{"formula": "epsilon-Au3In", "case": "(100) facet, 4.8 Å thin film", "xc": "GGA-PBE", "DOS within ~0.2 eV of E_F [states/eV per atom]": 0.377}